First-principles data

At the HSE06//r2SCAN+rVV10 level, the reaction O(g) → O(surface) on Ge(111), with one H on each top Ge atom, after adsorbing 14.4 O per nm² (1.25 nm² cell) (remark: r2SCAN+rVV10 missed its lab check on metals; a rebuilt layer, which a real surface needn't reach) shows a ΔE_r averaged over coverage from 0 to this value of -5.12 eV.